| crystal | case | theory | remark | ΔV at s = 0.28 Å (vacuum above minus vacuum below) [V] | ΔV at s = 0.55 Å (vacuum above minus vacuum below) [V] | ΔV at s = 0.83 Å (vacuum above minus vacuum below) [V] | ΔV at s = 1.09 Å (vacuum above minus vacuum below) [V] | ΔV at s = 1.38 Å (vacuum above minus vacuum below) [V] |
|---|---|---|---|---|---|---|---|---|
| CuInP2S6-type monolayer of CuInP2Se6 | uniform polarization reversal at fixed lattice, starting with the dipole pointing up, s is the path length over all atoms | r2SCAN+rVV10 | not checked against measurements | 0.34 | 0.28 | 0.20 | 0.10 | 0.00 |